Calculated properties

[r2SCAN] Zr5CrN6 (C2/m, No. 12) (remark: not the ground state): volumetric mass density = 7.059 g/cm^3, mean nearest-neighbor separation = 2.208 Å, a-axis length = 5.551 Å, unit-cell parameter b = 9.624 Å, c-axis lattice parameter = 5.539 Å, cell angle beta (conventional cell) = 109.7 deg
[PBEsol] CeYAu4In2 (P4/mmm, No. 123): volumetric mass density = 12.38 g/cm^3, mean nearest-neighbor separation = 2.993 Å, a-axis length = 4.912 Å, c-axis lattice parameter = 6.932 Å, ⟨dNN⟩ (Au site, 14-fold coordination) = 3.205 Å
[PBEsol] Sn2HgSeTe2 (I4/mmm): volumetric mass density = 7.546 g/cm^3, mean nearest-neighbor separation = 2.876 Å, a-axis length = 4.360 Å, c-axis lattice parameter = 17.88 Å, ⟨dNN⟩ (Sn site, 6-fold coordination) = 3.057 Å
[r2SCAN] Ni2CuZn (Fm-3m, No. 225): volumetric mass density = 9.140 g/cm^3, mean nearest-neighbor separation = 2.440 Å, a-axis length = 5.636 Å, ⟨dNN⟩ (Zn site, 8-fold coordination) = 2.440 Å
[PBEsol] FeCoMnNi (P2/m, No. 10) (remark: not the ground state): volumetric mass density = 9.158 g/cm^3, mean nearest-neighbor separation = 2.438 Å, a-axis length = 4.247 Å, unit-cell parameter b = 2.438 Å, c-axis lattice parameter = 4.249 Å, cell angle beta (conventional cell) = 109.7 deg
[PBEsol] ZrNi4Sb (F-43m), +2.4% biaxial strain in the (001) plane: volumetric mass density = 9.099 g/cm^3, mean nearest-neighbor separation = 2.533 Å, shortest Sb–X distance (X in the first shell) = 2.772 Å, distance from Sb to its farthest first-shell neighbor = 2.985 Å, εzz (z normal to the (001) plane) = -2.982 %
[PBEsol] Mn4P3 (C2/m, No. 12): volumetric mass density = 6.470 g/cm^3, mean nearest-neighbor separation = 2.219 Å, a-axis length = 12.42 Å, unit-cell parameter b = 3.108 Å, c-axis lattice parameter = 8.473 Å, cell angle beta (conventional cell) = 101.1 deg
[PBEsol] MgCd2Te3 (Imm2): volumetric mass density = 5.154 g/cm^3, mean nearest-neighbor separation = 2.794 Å, a-axis length = 4.587 Å, unit-cell parameter b = 13.73 Å, c-axis lattice parameter = 6.464 Å, ⟨dNN⟩ (Cd site, 4-fold coordination) = 2.813 Å
[PBEsol] NaLiInGaS4 (P1, No. 1): volumetric mass density = 3.023 g/cm^3, mean nearest-neighbor separation = 2.353 Å, a-axis length = 6.813 Å, unit-cell parameter b = 6.816 Å, c-axis lattice parameter = 13.35 Å
[PBEsol] Ti2TaNbNi2Ge10 (I4/mmm): volumetric mass density = 8.140 g/cm^3, mean nearest-neighbor separation = 2.484 Å, a-axis length = 5.515 Å, c-axis lattice parameter = 16.28 Å, ⟨dNN⟩ (Ge site, 12-fold coordination) = 2.826 Å
[PBEsol] AuCd2 (Immm, No. 71): volumetric mass density = 12.20 g/cm^3, mean nearest-neighbor separation = 2.910 Å, a-axis length = 3.567 Å, unit-cell parameter b = 3.630 Å, c-axis lattice parameter = 8.867 Å, ⟨dNN⟩ (Cd site, 12-fold coordination) = 3.052 Å
[r2SCAN] HfTi2Fe3Rh3Ga3 (Imm2): volumetric mass density = 9.873 g/cm^3, mean nearest-neighbor separation = 2.563 Å, a-axis length = 4.236 Å, unit-cell parameter b = 12.71 Å, c-axis lattice parameter = 5.997 Å, ⟨dNN⟩ (Rh site, 14-fold coordination) = 2.767 Å